crystal	case	theory	remark	result
near-interface interstitial H atom in the Al2O3-on-Al0.25Ga0.75N(0001) stack	a-Al2O3/Al0.25Ga0.75N(0001) (Ga face) interface 1, 1.2 Å into the a-Al2O3, 1 O bonded at q = +1, 1 Al bonded at q = -1	DFT-HSE06	one site in one model; the H stays a proton, with its electrons on the stack's own atoms; this method missed its lab check	Fermi-contact term A_iso for Ga-69, atom of highest spin density, q = 0 3655.8 MHz
unsaturated bond on a Ga atom bonded to three N atoms, close to the interface of SiO2 on the polar faces of GaN	depth 0.6 Å in the GaN, Ga-polar (0001) face against SiO2, interface 1	DFT-HSE06	one site in one model; this method missed its lab check	Fermi-contact term A_iso for Ga-69, atom of highest spin density, q = 0 3092.2 MHz
near-interface Ga dangling bond with three As back-bonds at Al2O3/In0.5Ga0.5As(110)	0.8 Å inside In0.5Ga0.5As from its lower (110) interface with Al2O3 (interface 2)	DFT-HSE06	one site in one model; this method missed its lab check	Fermi-contact term A_iso for Ga-69, atom of highest spin density, q = 0 1973.8 MHz
a-Al2O3/a-InGa3Zn2O8 interface with a nearby oxygen vacancy	a-InGa3Zn2O8 side, 2.6 Å from interface 1, local coordination 1 Ga + 2 Zn	DFT-HSE06	one site in one model; this method missed its lab check	Fermi-contact term A_iso for Ga-69, atom of highest spin density, q = +1 3001.1 MHz
an N vacancy with added F near the interface of Al2O3 on GaN(0001)	1.5 Å into the GaN from interface 1, the Ga face, (0001), of GaN against Al2O3	DFT-HSE06	one site in one model; this method missed its lab check	Fermi-contact term A_iso for Ga-69, atom of highest spin density, q = +1 897.4 MHz